First-principles data

* Ag2CuAsO4 (P1), S substituting for O (site 3 of 4), 1 in 16: r2SCAN meta-GGA lattice parameter a 5.096 Å, unit-cell parameter b 5.069 Å, c 5.415 Å, mean shortest interatomic distance from the doping site 2.168 Å, atomic volume change ΔΩ/Ω0 3.129 %
* BaMgAu, (101)-oriented film, about 12 Å thick (on the ordered crystal's own axes): DFT (PBEsol) lattice parameter a 4.469 Å, unit-cell parameter b 9.733 Å, nearest-neighbor distance averaged over all atoms 2.931 Å, thickness excluding van der Waals radii 10.76 Å